DFT results

formula, space group, case, method, result
SrZn5, P6/mmm, -, r²SCAN, middle principal plasma frequency normalised by the highest 0.84; α_sol (flat surface) 32 %; light transmittance τ_v of a layer of thickness 10 nm under daylight illumination 16 %; plasmonic figure of merit −ε′/ε″ at 350 nm 1.19; reflectivity at 350 nm 68 %; reflectivity difference ΔR between polarisations at λ = 350 nm 5 points
BiB3O6, P21, -, r²SCAN, enthalpy of formation -2.29 eV atom⁻¹
Y2O2(O2), C2/m, -, HSE, largest eigenvalue of the κ_l tensor at 300 K (HSE06 + BTE) 17.86 W/mK
(101)-oriented NbGa2Al surface, I4/mmm, -, r²SCAN, surface energy per unit area 1.67 J m⁻²
La3TaV2O9, P21/c, -, r2SCAN+U, compression modulus 153 GPa
Cs2Ag2Cu2TaVTe8, P1, -, r2SCAN+rVV10, rigidity modulus 8 GPa; modulus of elasticity 22 GPa
LaAsO, Cmcm, gap: HSE06, "r2SCAN, with independent particles", "thickness giving an optical density (OD) of 3 at a wavelength of 193 nm 56 nm; n (film, λ = 193 nm) 2.09; extinction coefficient k of the film at 193 nm 1.88"
(010)-oriented LaWB4 surface, Pbam, -, GGA-PBEsol, work function 3.47 eV
La2ZnSnO6, P21/c, -, HSE, net magnetic moment μ 0.00 μ_B/atom
NaLi3CuAgSb2, Pmm2, -, r2SCAN+rVV10, enthalpy of formation -0.43 eV atom⁻¹
InAs, Pbam, -, r2SCAN+rVV10, net magnetic moment μ 0.00 μ_B/atom
NaGaTe2, I4/mcm, -, r2SCAN+rVV10, net magnetic moment μ 0.00 μ_B/atom
Si3C2, R3m, -, r2SCAN+rVV10, net magnetic moment μ 0.00 μ_B/atom
Cs2RbHf3Ge3SbO16, Pc, -, r2SCANh, enthalpy of formation -2.56 eV atom⁻¹
Sr2AlSiBO7, P21, -, G0W0 with spin-orbit coupling, calculated band-gap energy 7.40 eV
ordered KCd0.5Zn0.5P, Pmm2, temperature: 300, r2SCAN+rVV10, r2SCAN Boltzmann-transport lattice thermal conductivity κ_l along the best-conducting direction at 300 K 2.80 W/mK; mean κ_lat at 300 K with no phonon–isotope scattering (r2SCAN phonon BTE) 2.15 W/mK; proportion of heat-carrying phonon scattering due to four-phonon interactions in an r2SCAN BTE calculation at 300 K 18.5 %; thermal-conductivity-weighted median phonon mean free path at 300 K from r2SCAN BTE calculations 18.2 nm; κ_lat along the a axis at 300 K from the phonon Boltzmann equation in r2SCAN 2.80 W/mK; phonon thermal conductivity along b at 300 K from r²SCAN Boltzmann transport calculations 1.05 W/mK
PbBi4Se, P3m1, -, r2SCAN+rVV10, rigidity modulus 18 GPa; modulus of elasticity 45 GPa
Li2WN2, P63/mmc, temperature: 300, HSE, "largest eigenvalue of the κ_l tensor at 300 K (HSE06 + BTE) 100.04 W/mK; average lattice thermal conductivity without isotope scattering at 300 K from the Boltzmann transport equation using HSE06 75.24 W/mK; 4ph share of the total scattering rate of heat-carrying phonons at 300 K (HSE06 phonon BTE) 2.4 %; Λ_50 at 300 K (phonon BTE, HSE06) 123.2 nm; κ_L along a at 300 K (HSE06, BTE) 100.04 W/mK; HSE06 phonon thermal conductivity in the b direction at 300 K from Boltzmann transport theory 100.04 W/mK"
GeAs2S, Pmn21, -, "an independent-particle absorption spectrum (r2SCAN+rVV10, shifted to HSE06's gap)", calculated offset of the absorption edge above E_g 0.44 eV; birefringence (λ = 589 nm) 0.887; optical constant n at 589 nm 4.32
Co5Pt4, I4/mmm, -, r²SCAN, compression modulus 227 GPa
LiAlSn3, P-4m2, -, r2SCAN+rVV10, compression modulus 46 GPa
Li2Lu2Y4N7, R3m, -, r²SCAN, enthalpy of formation -1.63 eV atom⁻¹
NaPb4LaSe6, I41/amd, "temperature: 600, bands: hse06, carriers: holes, doping: 19", perturbation theory (r2SCAN), ion-clamped dielectric constant passed to AMSET 11.7
Sn2GeTe3, Pnma, -, r²SCAN, compression modulus 19 GPa